[LAK on r2SCAN geometries] amorphous InGaZnO4, Ga atom (bonded to 4 O at 1.81 to 1.87 Å) (the lower in coupling of 2 such), quenched sample no. 4, free of defects (remark: such values missed their lab check; a learned potential made the glass): ⁷¹Ga QCC (C_Q) = -12.3 MHz
[r2SCAN with semicore states] a-InGaZnO (In:Ga:Zn = 1:3:2), Ga atom (bonded to 4 O at 1.85 to 1.90 Å), quenched sample no. 4, free of defects (remark: such values missed their lab check; a learned potential made the glass): ⁷¹Ga QCC (C_Q) = -10.1 MHz
[LAK on r2SCAN geometries] amorphous Ga2O3, Ga atom (neighbours O at 1.76, 1.85 and 1.90 Å; H at 1.56 Å; nearest metal Ga at 3.10 Å; 1.56 Å from the defect) at an O vacancy holding two H (charge +2; as one H on metal and a hydroxyl; the missing O was bonded to 4 Ga; nearest metals Ga at 1.8 Å, Ga at 2.1 Å, Ga at 2.2 Å, Ga at 2.4 Å and Ga at 3.3 Å) (remark: such values missed their lab check; a learned potential made the glass): ⁷¹Ga QCC (C_Q) = -27.7 MHz, ηQ = 0.29
[HSE06 on r2SCAN geometries] a-InGaZnO (In:Ga:Zn = 1:3:6), Ga atom (bonded to 4 O; 3.82 Å from the defect) at an O vacancy holding one H (charge -1; as H on metal; the missing O was bonded to 1 In and 2 Zn; nearest metals Zn at 1.8 Å, In at 2.1 Å, Zn at 2.8 Å, Zn at 2.8 Å and Zn at 3.0 Å) (remark: such values missed their lab check; a learned potential made the glass; it may ionize in a larger cell; metals trap two of the electrons, and in HSE06 such forms are almost never as stable as charge +1): ⁷¹Ga QCC (C_Q) = 26.2 MHz
[r2SCAN] a-InGaZnO (In:Ga:Zn = 1:2:1), Ga atom (bonded to 5 O; 3.79 Å from the defect) at an O vacancy (charge 0; the missing O was bonded to 3 Ga; nearest metals Ga at 1.6 Å, Ga at 1.6 Å, Ga at 2.4 Å, Ga at 3.2 Å and Zn at 3.4 Å) (remark: such values missed their lab check; a learned potential made the glass): ⁷¹Ga QCC (C_Q) = 10.1 MHz, ηQ = 0.13
[r2SCAN] amorphous In-Ga-O with In:Ga = 1:1, Ga atom (bonded to 4 O at 1.81 to 1.86 Å) (the lower in coupling of 2 such), quenched sample no. 2, free of defects (remark: such values missed their lab check; a learned potential made the glass): ⁷¹Ga QCC (C_Q) = -13.3 MHz, ηQ = 0.59